Simulation summary

With r²SCAN+rVV10, we obtain for tetragonal RhPd3 (I4/mmm) a net magnetization of 0.00 μB/atom.